rev-vdW-DF2 run on reaction SiC(CH3)(CHC(CH3)(O))(O)* → acac* + Si* on Rh(100), acac: acetylacetonate finished: transition-state C–Si bond length for the bond being broken = 2.23 Å, magnitude of the TS imaginary frequency with the slab atoms held fixed = 104 cm-1, net QTAIM charge on the adsorbate in the transition state = -0.15 e, ΔZPE‡ (forward) = 0.00 eV